Q: What does rev-vdW-DF2 give for the band of the antisymmetric Si-O stretch of O bonded to two Si (one mode per cell) at the reacting site after the step O-H* + SiPh(OMe)3 → O-SiPh(OMe)2* + MeOH on α-cristobalite SiO2(101) with a single-silanol density of 4.9 nm⁻² (in-plane cell area of 1.6 nm²) (remark: the product may have lower forms)?
A: The mean internuclear distance r of the bonds taking part in the stretch is 1.626 Å.

Task: estimate the r2SCAN result for a Ga atom (bonded to 4 O; 3.42 Å from the defect) at an O vacancy (charge +2; the missing O was bonded to 1 In and 3 Zn; nearest metals Zn at 2.0 Å, Zn at 2.1 Å, In at 2.3 Å, Zn at 2.6 Å and In at 3.2 Å) in non-crystalline InGaZnO4 (remark: such values missed their lab check; a learned potential made the glass).
Answer: ⁷¹Ga C_Q -18.7 MHz and electric field gradient asymmetry parameter 0.84